[r2SCAN on HSE06 geometries] hexagonal La2O3 (P-3m1), N on O's site next to Y on La's site, charge 0, spin 1/2, on the O site with 6 La at a mean 2.73 Å, about Cs symmetry, nucleus: O with 4 La at 2.36 to 2.40 Å, 3.1 Å from the atom with the most spin (remark: in a test radical the isotropic part was over 25% off the all-electron value): isotropic ¹⁷O hyperfine coupling a = -1.84 MHz, axial ¹⁷O hyperfine coupling b (A∥ = a + 2b) = -1.93 MHz
[PBEsol ΔSCF on HSE06 geometries] a-SiO₂ on a-InGaZnO₄ (model 2), O atom (bonded to 1 Zn at 1.91 Å and 2 In at 2.10 to 2.23 Å; 2.7 Å from the defect's centre; 1.5 Å into the amorphous InGaZnO4 from the interface) at Cu on Ga's site with added H (charge 0; spin moment 1 μB; 3.6 Å into the amorphous InGaZnO4 from the interface) in a stack (remark: atoms' shifts narrowly missed their lab check; one small model of the interface; the mean of any spin-split line; a lower structure may be missing): core-level O 1s binding-energy shift (relative to the same atom without the defect) = -0.61 eV
[rev-vdW-DF2] solid Mn(C17H23)2 (C17H23 has SMILES CC(C)(C)c1c[c-](C(C)(C)C)c2ccccc12), crystal of discrete molecules packed in P21/c, 4 f.u. in the primitive cell: mean Mn-C bond length = 2.385 Å, shortest intermolecular C-H contact = 2.54 Å, shortest intermolecular H-H contact = 2.02 Å, shortest intermolecular C-C contact = 3.62 Å
[LAK on r2SCAN geometries] amorphous In-Ga mixed oxide with a molar In-to-Ga ratio of 2:1, In atom (bonded to 6 O; 3.95 Å from the defect) at an O vacancy with one H 2.6 Å away (charge -1; as H on metal; the missing O was bonded to 2 In and 1 Ga; the metals nearest to the vacant site are In at 1.4 Å, In at 1.9 Å, Ga at 2.2 Å, In at 3.4 Å and In at 3.4 Å) (remark: such values missed their lab check, which had only other elements; a learned potential made the glass; metals trap two of the electrons, and in HSE06 such forms are almost never as stable as charge +1; the sign means little, as η is near 1): quadrupole coupling C_Q of ¹¹⁵In = 182 MHz
[RPBE on r2SCAN geometries] PtAl2 (Fm-3m), La on Pt's site, rich limits set by the pure elements or spontaneous vacancies, ignoring other compounds (remark: not checked against measurements): solution energy (Pt-rich, La from bulk La) = 3.50 eV, solution energy (Al-rich, La from bulk La) = 0.86 eV
[DFT (PBEsol)] hydroxylated alpha-Al₂O₃ (0001) carrying 15.3 × 10¹⁴ bridging OH/cm², band of the antisymmetric deformation of SiH3 bonded to O (mixed with the O-Si stretch of SiH3 bonded to O; 2 modes per cell) at the reacting site after the step O-H* + SiH3(NSi2H6) → O-SiH3* + disilazane, cell covering 1.4 square nanometres (remark: such values missed their lab check in r2SCAN+rVV10; the product may have lower forms): harmonic wavenumber (intensity-weighted mean) = 902 cm-1
[PBEsol on HSE06 geometries] Al₂O₃/Al₀.₂₅Ga₀.₇₅N(0001) stack, interstitial H (charge +1; 5.4 Å into the Al0.25Ga0.75N from the interface at the N face (000-1) of Al0.25Ga0.75N; nearest its centre are H at 0.0 Å, N at 1.0 Å and Ga at 1.9 Å) in a stack (remark: atoms' shifts narrowly missed their lab check; one small model of the interface; the glass has partly ordered): initial-state N 1s binding-energy shift caused by the defect (one atom 1.0 Å from the defect's centre) = 0.83 eV, initial-state Ga 2p binding-energy shift caused by the defect (one atom 1.9 Å from the defect's centre) = 1.33 eV, initial-state Al 2p binding-energy shift caused by the defect (one atom 2.3 Å from the defect's centre) = 0.36 eV, initial-state Ga 2p binding-energy shift caused by the defect (one atom 2.3 Å from the defect's centre) = 0.40 eV, initial-state Ga 2p binding-energy shift caused by the defect (one atom 2.6 Å from the defect's centre) = 0.43 eV, initial-state N 1s binding-energy shift caused by the defect (mean over 2 atoms 2.6 Å from the defect's centre) = 0.69 eV
[rev-vdW-DF2] H₂O₂* → OOH* + H* on Ir(111) already carrying 2.9 × 10¹⁴ CH₂CHCH₂/cm², 1.03 nm² of surface per periodic cell (remark: this method missed its lab check on clean surfaces' barriers): activation barrier from the adsorbed reactant = 0.43 eV
[DFT (r2SCAN)] carbon (Fd3̄m), complex of an oxygen substitutional and an aluminum substitutional, charge -2, C1 symmetry, atom: the defect's O, with 1 C and 1 Al as neighbours: bond angle C-O-Al = 123 degrees
[optB88-vdW//rev-vdW-DF2] NH₂ adsorbate on the Ru(101̄5) slab with a pre-existing adlayer of 1.8 Cp rings/nm², 1.69 nm² of surface per periodic cell (remark: the same calculation in rev-vdW-DF2 missed its lab check on clean surfaces): formation energy (against NH3(g) and H2(g)) = -1.11 eV
[DFT (r2SCAN)] amorphous In-Zn mixed oxide with a molar In-to-Zn ratio of 2:1, O atom (bonded to 3 In; 2.83 Å from the defect) at interstitial H (charge -1; as H on metal; nearest metals Zn at 1.9 Å, In at 2.0 Å, Zn at 2.1 Å, Zn at 2.8 Å and In at 3.3 Å) (remark: not checked against measurements; a learned potential made the glass; usually not the lowest form at this charge; without the cell's charged background, about 0.2 eV higher per unit of positive charge; with the core hole its sign may differ): initial-state O 1s binding-energy shift (relative to its element's mean in the defect-free film) = -0.10 eV, initial-state O 1s binding-energy shift (relative to the same atom without the defect) = 0.03 eV
[r2SCAN on HSE06 geometries] baddeleyite (zirconium(IV) oxide), complex of a substitutional magnesium impurity at the zirconium site and a substitutional germanium impurity at the zirconium site, charge -1, spin 1/2, about C1 symmetry, nucleus: Zr with 7 O at 2.05 to 2.31 Å, 3.64 Å from the atom with the most spin (remark: this charge is never the stable one; the isotropic part lacks core polarization; in a test radical the isotropic part was over 25% off the all-electron value): axial ⁹¹Zr hyperfine coupling b (A∥ = a + 2b) = -1.08 MHz